{"formula": "Zr2TaGe2", "sg": "P4/mbm, no. 127", "xc": "N12", "remark": "doubtful: it includes the strain energy of another functional's geometry", "formation energy from the elements [eV per atom]": -0.88}
{"formula": "NaLiSeO4", "sg": "I-4, no. 82", "xc": "HSE06 hybrid DFT", "formation energy from the elements [eV per atom]": -1.45}
{"formula": "Zn3HgSSe3", "sg": "Pm, no. 6", "xc": "r2SCAN meta-GGA", "remark": "doubtful: it includes the strain energy of another functional's geometry", "formation energy from the elements [eV per atom]": -0.70}
{"formula": "Rb2K2Cd2SnSi", "sg": "Amm2", "xc": "PET-OMat-S (machine-learned potential)", "formation energy from the elements [eV per atom]": -0.12}
{"formula": "Y4AuCu2Zn", "sg": "R-3m, no. 166", "xc": "HSE06 hybrid DFT", "remark": "doubtful: it includes the strain energy of another functional's geometry", "formation energy from the elements [eV per atom]": -0.46}
{"formula": "SrCaAg2F8", "sg": "I422, no. 97", "xc": "r2SCAN meta-GGA", "formation energy from the elements [eV per atom]": -2.77}
{"formula": "Ti3Ta4NbC4", "sg": "P3m1", "xc": "mBEEF", "remark": "doubtful: it includes the strain energy of another functional's geometry", "formation energy from the elements [eV per atom]": -0.62}
{"formula": "ScHfAg", "sg": "Pnma, no. 62", "xc": "r2SCAN+D3(BJ)-ATM", "formation energy from the elements [eV per atom]": -0.09}
{"formula": "Bi3SbGe2O10", "sg": "P1", "xc": "MACE-MPA-0+D3(BJ) (machine-learned potential)", "formation energy from the elements [eV per atom]": -1.67}
{"formula": "Ti2NbP", "sg": "Cmcm, no. 63", "xc": "r2SCAN meta-GGA", "formation energy from the elements [eV per atom]": -0.90}
{"formula": "BaSbAsP", "sg": "Cm, no. 8", "xc": "SOGGA11", "formation energy from the elements [eV per atom]": -0.54}
{"formula": "Be2H3BO5", "sg": "P1", "xc": "HSE06+D3(BJ)", "remark": "doubtful: it includes the strain energy of another functional's geometry", "formation energy from the elements [eV per atom]": -2.08}
{"formula": "VNiGe", "sg": "P21/m", "xc": "PET-OMat-S (machine-learned potential)", "formation energy from the elements [eV per atom]": -0.29}
{"formula": "Zr4VIrGa2", "sg": "I4/mmm", "xc": "r2SCAN+rVV10", "remark": "doubtful: it includes the strain energy of another functional's geometry", "formation energy from the elements [eV per atom]": -0.51}
{"formula": "MnPdPt3Zn3", "sg": "Pmmm, no. 47", "xc": "r2SCAN+rVV10", "formation energy from the elements [eV per atom]": -0.65}
{"formula": "BaSr2In3Sn3H3", "sg": "R3, no. 146", "xc": "GGA-PBEsol", "formation energy from the elements [eV per atom]": -0.45}
{"formula": "Sc4RuCu2Ga", "sg": "R-3m, no. 166", "xc": "HSE06 hybrid DFT", "remark": "doubtful: it includes the strain energy of another functional's geometry", "formation energy from the elements [eV per atom]": -0.55}
{"formula": "TaSn2SSe5", "sg": "Cm, no. 8", "xc": "BEEF-vdW", "remark": "doubtful: it includes the strain energy of another functional's geometry", "formation energy from the elements [eV per atom]": -0.46}
{"formula": "MgCd3S2Te2", "sg": "Cm, no. 8", "xc": "HSE06 hybrid DFT", "formation energy from the elements [eV per atom]": -0.81}
{"formula": "TbCo2B2", "sg": "I4/mmm, no. 139", "xc": "PET-OMat-S (machine-learned potential)", "remark": "not the ground state", "formation energy from the elements [eV per atom]": -0.56}
{"formula": "YNi2Ge", "sg": "P63/mmc, no. 194", "xc": "HSE06 hybrid DFT", "remark": "doubtful: it includes the strain energy of another functional's geometry", "formation energy from the elements [eV per atom]": -0.66}
{"formula": "Mg2Ni10AsP3", "sg": "C2, no. 5", "xc": "HSE06 hybrid DFT", "formation energy from the elements [eV per atom]": -0.45}
{"formula": "Ba2Ge6Te7Se", "sg": "Cm, no. 8", "xc": "r2SCAN meta-GGA", "remark": "doubtful: it includes the strain energy of another functional's geometry", "formation energy from the elements [eV per atom]": -0.49}
{"formula": "AlTaSeS3", "sg": "C2/m, no. 12", "xc": "SevenNet-0 (machine-learned potential)", "remark": "doubtful: it includes the strain energy of another functional's geometry", "formation energy from the elements [eV per atom]": -0.92}
{"formula": "ScNi5", "sg": "P6/mmm, no. 191", "xc": "MACE-MPA-0 (machine-learned potential)", "formation energy from the elements [eV per atom]": -0.28}
{"formula": "Ag7Cu", "sg": "P4/mmm, no. 123", "xc": "GGA-PBEsol", "formation energy from the elements [eV per atom]": 0.03}
{"formula": "TaRu2", "sg": "I41/amd", "xc": "r2SCAN+SOC", "remark": "doubtful: it includes the strain energy of another functional's geometry", "formation energy from the elements [eV per atom]": -0.27}
{"formula": "Pd2CuIn", "sg": "I4/mmm", "xc": "optB88-vdW", "remark": "doubtful: it includes the strain energy of another functional's geometry", "formation energy from the elements [eV per atom]": -0.35}
{"formula": "HfVTa4Si4", "sg": "P4/m", "xc": "vdW-DF-C09", "remark": "doubtful: it includes the strain energy of another functional's geometry", "formation energy from the elements [eV per atom]": -0.60}
{"formula": "ScSb5Se6Te3", "sg": "Cm, no. 8", "case": "ultrathin sheet, 1 layer", "xc": "r2SCAN+D3(BJ)", "formation energy from the elements [eV per atom]": -0.45}
{"formula": "Ga2Al2NP3", "sg": "R3m, no. 160", "xc": "r2SCAN meta-GGA", "formation energy from the elements [eV per atom]": -0.59}
{"formula": "La2NiGaSi2", "sg": "Imm2, no. 44", "xc": "rMS-RPBEl", "remark": "doubtful: it includes the strain energy of another functional's geometry", "formation energy from the elements [eV per atom]": -0.71}